r²SCAN+SOC run on Mo2WCr3C6 [#156], neutral Mo monovacancy (site 1 of 2), calculated in a cell of 48 atoms finished: D(E) averaged from about 0.4 eV below to about 0.4 eV above E_F = 0.315 states/eV per atom
DFT-HSE06 run on Zn4PdY [#216], Fe substituting for Pd, substitution level 1/4 finished: D(E) averaged from about 0.4 eV below to about 0.4 eV above E_F = 0.322 states/eV per atom, electron spin polarization in an energy window around E_F = 8.74 %, total spin moment per cell = 1.356 μB, largest single-site spin moment (m_max) = 3.093 μB
DFT-r2SCAN run on OsRuTe4 [#10], (110) surface, 9.6 Å thick finished: electron affinity χ = 4.29 eV
PBEsol+DMFT run on Ni2Fe [#189], (10-10) surface, 11.7 Å thick finished: highest long-lived on-site d-electron moment in the paramagnetic (PM) phase = 2.643 μB, largest instantaneous d-electron local moment = 2.818 μB
DFT-r2SCAN run on SnCa2O4 [#55], Si substituting for Sn, substitution level 1/4 finished: substitutional energy = -1.78 eV
HSE06+D3 run on Hf4ZrS8Te2 [C2/m], sheet, 2 layers finished: ionization potential = 5.43 eV
MS-PBEl run on W3Ta2Ti [#123], Mo substituting for Ta, substitution level 1/8 (remark: doubtful: it includes the strain energy of another functional's geometry) finished: substitutional energy = -0.14 eV
DFT-r2SCAN run on MgAu5Ag2 [C2/m], Cd substituting for Mg, 1 in 4 finished: D(E) averaged from about 0.4 eV below to about 0.4 eV above E_F = 0.272 states/eV per atom
DFT-HSE06 run on Nb5Mo4Co [P4/mmm], (110) surface, 4.5 Å film (remark: doubtful) finished: D(E) averaged from about 0.2 eV below to about 0.2 eV above E_F = 0.911 states/eV per atom
DFT-PBEsol run on Al2GaV5 [#139], (100) surface, 3.7 Å thick finished: surface energy per unit area = 2.14 J/m²
DFT-HSE06 run on FeMg2BaH8 [#164], neutral H monovacancy (1-fold site), 36-atom cell, chemical potentials of the pure elements finished: ΔE_f = 1.39 eV
DFT-PBEsol run on CaLaCuTe3 [P21/m] (remark: without LO-TO splitting) finished: highest optical phonon frequency at Γ = 169 cm-1
DFT-PBEsol run on ZnAu2Hf [#225], (110) surface, 6.9 Å thick finished: WF = 4.30 eV
SevenNet-0 (machine-learned potential) run on BaCaTi2O6 [P4mm] finished: V/N = 12.9 Å3/atom
DFT-r2SCAN run on Sn2Pb3Se5 [#166], (11-20) surface, 4.3 Å thick finished: ionization potential = 4.80 eV
DFT (LDA) run on Y8GeAs3Te3 [#166] finished: D(E) averaged from about 0.4 eV below to about 0.4 eV above E_F = 0.463 states/eV per atom